Computed values

Crystal, Symmetry, Case, Functional, Remark, Result
Si5GeN8, Pm, "neutral F interstitial, 28-atom cell", DFT (PBEsol), doubtful: the cell isn't fully relaxed, net μ_spin per cell 0.269 μ_B; maximum atom-resolved spin moment 0.040 μ_B
Ge2SiN4, "R3m, no. 160", -, DFT (PBEsol), -, "relative permittivity ε_r (electronic contribution, averaged over directions) 6.345; direction-averaged n(0) 2.519"
YAlO3, "R-3c, no. 167", -, PBE0@PBE, -, calculated E_gap 7.72 eV
MnP-type CrP, -, "Mn_Cr center, 1/16 substitution", DFT (PBEsol), -, density of states within about 0.4 eV of the Fermi energy 0.879 states/eV per atom